Computed values

formula	space group	method	result
LaAuS2	P21/m	r2SCAN+rVV10 shifted to the HSE06 gap	refractive index at 41° from [001] at a wavelength of 589 nm 2.50; refractive index for 589 nm light polarised at an angle of 39° to the a-axis 2.82; refractive index at 589 nm for light polarized along b 2.95
Mn3GeS7	P1, #1	r2SCAN+rVV10	pressure derivative of the band gap -58.7 meV/GPa; computed ∂E_g/∂(ln V) 1.35 eV; computed hydrostatic deformation potential of the lowest direct gap (dE/d ln V) 0.92 eV; logarithmic volume derivative of the magnetic moment 0.18; B 23.0 GPa